First-principles data

| compound | case | method | remark | lowest segregation energy relative to the same kind of site in bulk RuAl (negative if bound) [eV] |
|---|---|---|---|---|
| Σ7(321)[-111] symmetric tilt GB of CsCl-type RuAl with Si replacing Ru | 1.0 solute atoms per nm² | DFT-PBEsol | not checked against measurements | -1.16 |